{"formula": "2H-SiC", "sg": "P63mc", "xc": "TASK", "computed difference between the minimum direct gap and the fundamental gap with the TASK functional [eV]": 2.03}
{"formula": "CoOs2P6(20-3) surface", "sg": "P-1", "case": "no spin", "xc": "r2SCAN", "surface formation energy [J m-2]": 1.58}
{"formula": "ScInS2", "sg": "R-3m", "xc": "HSE06", "cell volume per atom [Å^3/atom]": 22.8}
{"formula": "Zn3GaAl4", "sg": "R3m", "xc": "r2SCAN", "cell volume per atom [Å^3/atom]": 15.5}